Computed values

Sn₂ZnV₂ (C2/m) | r2SCAN | density 6.55 g/cm³ | energy above competing phases 220 meV/atom | cohesive energy 3.36 eV/atom | states at Fermi level 0.63 per eV per atom